Fm-3m CaF2(111) on C2/c ZrMo2O8(20-1) by r2SCAN+rVV10 with HSE06 band edges => valence band offset (CaF2 relative to ZrMo2O8) -1.38 eV, conduction band offset (CaF2 relative to ZrMo2O8) 3.78 eV
cubic ZnSe(111)A/orthorhombic Ag3PSe4(010) junction by r2SCAN+rVV10 => ideal work of separation (W_sep) 0.484 J/m2, shortest distance across the interface 2.54 Å, interface dipole barrier -0.401 eV
cubic NaCl(100)/tetragonal AlInP2(001) [zincblende (100)] junction by r2SCAN+rVV10 => ideal work of separation (W_sep) 0.527 J/m2, shortest distance across the interface 2.94 Å, interface dipole barrier -1.29 eV
I4/mmm ZrAl3(001) on Ia-3 In2O3(110) by r2SCAN+rVV10 with HSE06 band edges (remark: this method failed a lab check: a barrier's change between two metals on one substrate) => n-type barrier height -0.601 eV, p-type barrier height 3.20 eV